DFT results

gaseous Co(CO)2(NO)(CNMe), name: dicarbonyl(methyl isocyanide)(nitrosyl)cobalt | ωB97X-D3(BJ) | widest C–Co–N angle 117 degrees
gaseous Co(CO)2(NO)(NCMe)⁺, doublet, cation of: (acetonitrile)dicarbonyl(nitrosyl)cobalt | ωB97X-D3(BJ) | widest C–Co–N angle 109 degrees | θ(N–Co–N) 136 degrees